delta-H2Ti, Nb substitutional on Ti, site fraction 1/8 by r2SCAN meta-GGA (remark: doubtful: the average over energy may be far from the value at the Fermi level itself, and can even change the other way) → electronic density of states near the Fermi level (within about 0.4 eV) 0.444 states/eV per atom
cubic CNb by GGA-PBEsol (remark: doubtful) → electronic density of states near the Fermi level (within about 0.4 eV) 0.367 states/eV per atom
Pt5S4Se6 [#1], neutral Pt vacancy (site 1 of 5), supercell size: 30 atoms by MS2 (remark: doubtful) → electronic density of states near the Fermi level (within about 0.4 eV) 0.246 states/eV per atom
NbP2Ta [#25], Mo substitutional on Ta, site fraction 1/8 by GGA-PBEsol → electronic density of states near the Fermi level (within about 0.4 eV) 0.216 states/eV per atom
Li [Im-3m] by GGA-PBE → electronic density of states near the Fermi level (within about 0.4 eV) 0.490 states/eV per atom
D03 Cu3Al [Fm-3m], Co substituting for Cu (next to 4 Al and 4 Cu), 1 in 24 by DFT-LDA (remark: doubtful: the k-mesh, or the interpolation on it, may be too coarse) → electronic density of states near the Fermi level (within about 0.4 eV) 0.278 states/eV per atom
C5W6 [#12] by GGA-PBE → electronic density of states near the Fermi level (within about 0.4 eV) 0.334 states/eV per atom
R8 Ge [R-3], As substituting for Ge (site 1 of 2), 1 in 32 by GFN1-xTB (tight binding) → electronic density of states near the Fermi level (within about 0.4 eV) 0.194 states/eV per atom
Pt3Se4Te2 [#156], I substitutional on Se (site 1 of 4), site fraction 1/16 by PBE+D3(BJ) → electronic density of states near the Fermi level (within about 0.4 eV) 0.341 states/eV per atom
MoN2Ta [#194], C substitutional on N, site fraction 1/16 by GGA-PBEsol (remark: doubtful: the cells may differ in a second way, such as a distortion that only some of them made, so their differences needn't come from the stated change) → electronic density of states near the Fermi level (within about 0.4 eV) 0.261 states/eV per atom
CNTaTi [#160] by RPBE → electronic density of states near the Fermi level (within about 0.4 eV) 0.332 states/eV per atom
rock-salt AlAs [Fm-3m] by r2SCAN meta-GGA → electronic density of states near the Fermi level (within about 0.4 eV) 0.327 states/eV per atom
delta-Pd2Al3 [P-3m1], Ni substituting for Pd, 1 in 12 by MS2 → electronic density of states near the Fermi level (within about 0.4 eV) 0.251 states/eV per atom
C2NbSi [#186] by GGA-PBEsol → electronic density of states near the Fermi level (within about 0.4 eV) 0.397 states/eV per atom
CrB-type SiZr by GGA-PBEsol → electronic density of states near the Fermi level (within about 0.4 eV) 0.325 states/eV per atom
AsNb4P3 [#8] by GGA-PBE → electronic density of states near the Fermi level (within about 0.4 eV) 0.275 states/eV per atom
SSeTi2 [#44] by DFT-LDA → electronic density of states near the Fermi level (within about 0.4 eV) 0.342 states/eV per atom
GeSiTi2 [#12] by r2SCAN+rVV10 → electronic density of states near the Fermi level (within about 0.4 eV) 0.569 states/eV per atom
Pt3S2Se4 [#156], Sb substitutional on S (site 1 of 2), site fraction 1/8 by rev-vdW-DF2 → electronic density of states near the Fermi level (within about 0.4 eV) 0.248 states/eV per atom
N5Ta2W3 [#187], C substitutional on N (next to 6 Ta), 20% C-doped by GGA-PBE → electronic density of states near the Fermi level (within about 0.4 eV) 0.400 states/eV per atom
Hf2N4NbTi [#31] by DFT-LDA → electronic density of states near the Fermi level (within about 0.4 eV) 0.365 states/eV per atom
MoN [#156], P substitutional on N, site fraction 1/18 by PW91 → electronic density of states near the Fermi level (within about 0.4 eV) 0.541 states/eV per atom
V2Al5 [P4/mbm] by GGA-PBEsol → electronic density of states near the Fermi level (within about 0.4 eV) 0.602 states/eV per atom
AlCNbTi [#164], Zr substitutional on Nb, 12.5% Zr-doped by GGA-PBE → electronic density of states near the Fermi level (within about 0.4 eV) 0.361 states/eV per atom
TaTi3Si4 [Pmmm], Sn substituting for Si (site 2 of 2), 25% Sn by WC → electronic density of states near the Fermi level (within about 0.4 eV) 0.631 states/eV per atom
CNNbTi [#160] by r2SCAN meta-GGA → electronic density of states near the Fermi level (within about 0.4 eV) 0.331 states/eV per atom
Ca2Ge2Sn [#127], neutral antisite Sn on the Ca sublattice, supercell size: 30 atoms by AM05 → electronic density of states near the Fermi level (within about 0.4 eV) 0.422 states/eV per atom
CaGe2Pd2 [#139], Sr substitutional on Ca, site fraction 1/5 by WC → electronic density of states near the Fermi level (within about 0.4 eV) 0.519 states/eV per atom
Al4CuTi [#139] by DFT-LDA (remark: doubtful) → electronic density of states near the Fermi level (within about 0.4 eV) 0.757 states/eV per atom
NbMoAl6 [P4/mmm] by GGA-PBE (remark: doubtful) → electronic density of states near the Fermi level (within about 0.4 eV) 0.385 states/eV per atom
AuPdPt2 [#25] by PW91 (remark: doubtful: the average over energy may be far from the value at the Fermi level itself, and can even change the other way) → electronic density of states near the Fermi level (within about 0.4 eV) 1.201 states/eV per atom
SnGeSi4 [Cm] by r2SCAN meta-GGA → electronic density of states near the Fermi level (within about 0.4 eV) 0.029 states/eV per atom